ordered Ga0.5Al0.5As0.5Sb0.5 (P1), neutral antisite antimony on the arsenic sublattice (Sb_As) (site 2 of 3), 36-atom supercell; DFT (r2SCAN); mean outward shift of the defect site's first shell of neighbours 0.145 Å; largest shift of a host atom 0.167 Å
NiYZn11 (P-1), neutral zinc monovacancy (V_Zn) (next to 2 Ni and 8 Zn), 26-atom supercell; DFT (r2SCAN); mean outward shift of the defect site's first shell of neighbours -0.088 Å; largest shift of a host atom 0.137 Å
Al6P5Sb (C2), neutral antisite phosphorus on the aluminum sublattice (P_Al) (site 2 of 3), 36-atom supercell; DFT (r2SCAN); mean outward shift of the defect site's first shell of neighbours 0.036 Å; largest shift of a host atom 0.155 Å
AtBiS (P2_1/m), neutral antisite sulfur on the astatine sublattice (S_At), 24-atom supercell; r2SCAN+D3(BJ); mean outward shift of the defect site's first shell of neighbours -0.183 Å; largest shift of a host atom 0.214 Å
In7AlSb8 (Amm2), neutral Al-on-Sb antisite (site 4 of 4), 32-atom cell; DFT (r2SCAN); mean outward shift of the defect site's first shell of neighbours -0.127 Å; largest shift of a host atom 0.167 Å
Al6As5Sb (R3), neutral arsenic monovacancy (V_As) (site 3 of 3), 48-atom supercell; DFT (r2SCAN); mean outward shift of the defect site's first shell of neighbours -0.046 Å; largest shift of a host atom 1.047 Å
AgCu2 (Fd-3m), neutral silver monovacancy (V_Ag), 24-atom supercell; DFT (r2SCAN); mean outward shift of the defect site's first shell of neighbours -0.014 Å; largest shift of a host atom 0.080 Å
AlMgRu4Sc2 (P4/mmm), neutral magnesium monovacancy (V_Mg), 32-atom supercell; DFT (r2SCAN); mean outward shift of the defect site's first shell of neighbours -0.102 Å; largest shift of a host atom 0.105 Å
Ag2PRbS2Se2 (C2), neutral antisite selenium on the sulfur sublattice (Se_S), 32-atom supercell; DFT-PBEsol (remark: doubtful: the result may have an error that comes from the set-up or the analysis); mean outward shift of the defect site's first shell of neighbours 0.068 Å
ordered In0.25Ga0.25Al0.5N (C2/m), neutral nitrogen monovacancy (V_N) (next to 3 Al, 2 Ga and 1 In), 32-atom supercell; DFT (r2SCAN); mean outward shift of the defect site's first shell of neighbours 0.010 Å; largest shift of a host atom 0.511 Å
Bi2Sr6Zn (P31m), neutral strontium monovacancy (V_Sr) (11-fold site), 27-atom supercell; DFT (r2SCAN); mean outward shift of the defect site's first shell of neighbours -0.076 Å; largest shift of a host atom 0.736 Å
Ca2Pt3Si4Ta (P-4m2), neutral silicon monovacancy (V_Si) (site 1 of 3), 40-atom supercell; DFT (r2SCAN); mean outward shift of the defect site's first shell of neighbours 0.025 Å; largest shift of a host atom 0.079 Å